[r2SCAN+rVV10//rev-vdW-DF2] O3 adsorbed on Ru(0001) precovered with 1.3 dmpd per nm², 1.59 nm² cell, dmpd: 2,4-dimethylpentadienyl (remark: the same calculation in rev-vdW-DF2 missed its lab check on clean surfaces; includes a transfer of charge that depends on the cell, and is probably overstated; an adsorbed state may be short-lived; only a state on top of the layer, and a chemisorbed one may have been missed; it may split as it lands): chemisorption or physisorption energy (negative if bound) = -1.02 eV
[rev-vdW-DF2//r2SCAN+rVV10] C2H6 adsorbed on hydroxylated monoclinic HfO2(001), with 7.6 bridging OH per nm², coverage 0.95 per nm², intact (remark: not checked against measurements): E_slab+ads − E_slab − E_ads,free = -0.25 eV
[RPBE//rev-vdW-DF2] MoOF4 adsorbed on Mo(110) precovered with 14.3 Zn per nm², 1.12 nm² cell (remark: the same calculation in rev-vdW-DF2 missed its lab check on clean surfaces): chemisorption or physisorption energy (negative if bound) = -0.30 eV
[RPBE//rev-vdW-DF2] Rh(acac)(CO)2 adsorbed on Rh(211) precovered with 5.6 CH3 per nm², 1.78 nm² cell, acac: acetylacetonate (remark: the same calculation in rev-vdW-DF2 missed its lab check on clean surfaces): chemisorption or physisorption energy (negative if bound) = 1.20 eV